First-principles data

Task: estimate the LAK on r2SCAN geometries result for a Zn atom (bonded to 4 O; 3.29 Å from the defect) at an O vacancy (charge +2; the missing O was bonded to 4 Zn; nearest metals Zn at 1.7 Å, Zn at 2.4 Å, Zn at 2.7 Å, Zn at 2.9 Å and In at 3.1 Å) in amorphous InZnO_x (In/Zn = 1/5) (remark: such values missed their lab check; a learned potential made the glass; includes a lasting rearrangement of the glass).
Answer: ⁶⁷Zn quadrupole coupling C_Q (eQV_zz/h) 21.0 MHz

Task: estimate the HSE06 result for HfO$_{2}$:(Ba,Ta) in the polar Pca2₁ phase, on 3.12% and 6.25% of cation sites respectively (stress-free, one quasi-random Hf29Ta2BaO64 cell) (remark: not checked against measurements).
Answer: orientationally averaged ε$_{∞}$ 4.46